## Co8Ga [I4/mmm], dilute-limit Cu incorporation
r2SCAN meta-GGA results
heat of solution of Cu: 0.27 eV
heat of solution of Cu at saturation: 0.27 eV
change of volume by one atom of Cu: -2.1 Å³
excess of the heat at saturation over that from the element: 0.00 eV

## Sc3Hf5N8 [R-3m], dilute-limit Cu incorporation
DFT (PBEsol) results
heat of solution of Cu: 1.52 eV
heat of solution of Cu at saturation: 1.52 eV
change of volume by one atom of Cu: -1.0 Å³
excess of the heat at saturation over that from the element: 0.00 eV